DFT results

Task: estimate the PBE0-D3(BJ)//ωB97X-D3(BJ) result for the dissociation of an isolated SnF₄(C₂H₄) molecule into SnF₃(C₂H₄) and F⁻ upon capture of a free electron (remark: not checked against measurements).
Answer: thermochemical threshold Eth(0 K) 1.05 eV

Task: estimate the ωB97M-V//PBE0-D3(BJ) result for the gas-phase reaction Y(OtBu)3 + H2O → Y(OH)(OtBu)2 + tBuOH (remark: not checked against measurements; the saddle lies below the separated products; the reactants first form a complex; the barrier from the reactants' complex may be much higher).
Answer: enthalpy of activation, ΔH‡, at T = 298 K for a single step, with separated reactants as the zero of enthalpy -81.6 kJ/mol, one-step Gibbs free energy barrier at 298 K and 1 bar relative to the separated reactants -30 kJ/mol, one-step Gibbs free energy barrier at 500 K and 1 bar relative to the separated reactants 7 kJ/mol and one-step Gibbs free energy barrier at 700 K and 1 bar relative to the separated reactants 42 kJ/mol

Q: What does rev-vdW-DF2 give for an atomic I overlayer on Si-terminated RhSi(011) in the MnP structure, with axes b < a < c (1.58 nm² surface supercell) (remark: not checked against measurements; lies above a mixture of thinner and denser layers in rev-vdW-DF2)?
A: The mean formation energy per adsorbate at 8.2 per nm², against I2(g) is -1.19 eV and the mean formation energy per adsorbate at 8.8 per nm², against I2(g) is -1.12 eV.

Task: estimate the binary-encounter-Bethe (BEB) theory on Hartree-Fock orbitals with an ωB97M-V threshold result for gaseous CrOF3 (name: trifluorooxochromium) (remark: not checked against measurements; its ionization threshold is unsure; Hartree-Fock's electronic state may differ from DFT's).
Answer: σ_max (total electron-impact ionization) 6.43 Å² and E(σ_max) for electron-impact ionization 128 eV

Q: What does HSE06-D3(BJ)//r2SCAN+rVV10 give for the reaction Sn(acac)2* + 2 F* → Sn vacancy + SnF2(acac)2(g) at a top Sn atom (originally bonded to 6 F) on SnF₄ (001) (surface unit cell of 1.65 nm²) (remark: not checked against measurements)?
A: The desorption energy (E_des) of the etch product is 3.47 eV.

Task: estimate the r2SCAN result for F interstitial at the coincidence-site-lattice interface between Al₃Sc(111) and Ta-terminated TaN(0001) with the WC structure (site of lowest segregation energy, one solute atom per 0.87 nm², near-coincidence match of 1:4 surface cells, in-plane rotation 0°, misfit accommodated by straining TaN -1.6% and -1.6%) (remark: an idealized interface, with no sites tried inside the TaN).
Answer: distance from the F solute to the nearest Al atom 1.88 Å, distance from the F solute to the nearest Sc atom 2.17 Å and Voronoi volume VV of solute F 11.7 Å³

Task: estimate the rev-vdW-DF2 result for the reaction Al(CH3)3Cl* + MoOCl2* → Al(CH3)2Cl* + MoO(CH3)Cl2* on Mo(110) (remark: this method puts whole depositions too far uphill; a pose with a barely broken bond is lower; a bond is so stretched that an adsorbate may be little more than its pieces).
Answer: reaction energy at infinite separation of the adsorbed species -0.90 eV

Q: What does optB88-vdW//r2SCAN+rVV10 give for MoCl5 adsorbed on a full inhibitor layer of methanethiol (bound by MeSH + OH* → CH3S* + H2O; 4.5 per nm²) on OH-terminated amorphous Al₂O₃ (7.2 OH nm⁻²) (1.11 nm² surface unit cell) (remark: not checked against measurements; one patch of a glass that a learned potential made; the slab has a lower form)?
A: The adsorption energy for molecular (undissociated) adsorption, negative if favorable is -1.64 eV.

Q: What does r2SCAN give for an O atom (bonded to 1 In and 2 Ga; 3.19 Å from the defect) at an O vacancy (charge +2; the missing O was bonded to 2 In and 2 Zn; nearest metals In at 2.4 Å, Zn at 2.7 Å, In at 2.8 Å, Zn at 3.2 Å and In at 3.6 Å) in amorphous In-Ga-Zn-O (In:Ga:Zn = 2:1:2) (remark: such values missed their lab check; a learned potential made the glass; includes a lasting rearrangement of the glass)?
A: The ¹⁷O C_Q is 4.21 MHz and the asymmetry parameter η of the electric field gradient tensor is 0.62.

Q: What does ωB97M-V/SMD//B3LYP-D4 with 12 explicit outer waters give for the solution-phase equilibrium HPO₄²⁻ + [Ni(H₂O)₆]²⁺ ⇌ [Ni(HPO₄)(H₂O)₅]⁰ + H₂O (solvent: water) (ligand, in any protonation state: phosphate) (remark: this method missed its lab check; the method's mean absolute error on like measurements is 1.8 log units)?
A: The decadic logarithm of the complexation constant at 25 °C is 4.9 and the standard Gibbs free energy of reaction at 25 °C is -28.0 kJ/mol.

Q: What does CCSD(T)//ωB97X-D3(BJ) give for the dissociative (e,2e) ionization of gas-phase Sb(NH₂)₂ to NH₂⁺ and neutral Sb(NH₂) (remark: not checked against measurements; a ground state's spin is unsure)?
A: The thermochemical threshold Eth(0 K) is 13.71 eV.

Task: estimate the r2SCAN+rVV10 result for trifluoroacetylacetone (enol) adsorbed on Si(100)-(2×1), with one H on each dimer atom (molecular adsorption, coverage 0.85 nm⁻²) (remark: at best metastable, as a reacted form is lower in r2SCAN+rVV10).
Answer: closest-contact distance between adsorbate C and surface H atoms not bonded to each other 2.72 Å